First-principles data

monoclinic ZrO₂ (space group P2₁/c), C_O-Al_Zr associate, charge +2, spin 1/2, on the O site with 3 Zr at a mean 2.09 Å, about C1 symmetry, nucleus: Zr with 7 O at 2.03 to 2.36 Å, 3.41 Å from the atom with the most spin; PBEsol on HSE06 geometries (remark: the isotropic part is numerically unsure by about 3 MHz; the isotropic part lacks core polarization); isotropic ⁹¹Zr hyperfine coupling a: -7.03 MHz
ZrHfO₄ (space group Pc), Mn_Hf, polar orthorhombic phase, Hf and Zr in alternate (001) planes, charge 0, spin 3/2, about C1 symmetry, nucleus: Zr with 7 O at 2.03 to 2.31 Å, 3.38 Å from the atom with the most spin; HSE06 (remark: hardly checked against measurements for such a metal; the isotropic part is numerically unsure by about 3 MHz; the isotropic part lacks core polarization); isotropic ⁹¹Zr hyperfine coupling a: -2.82 MHz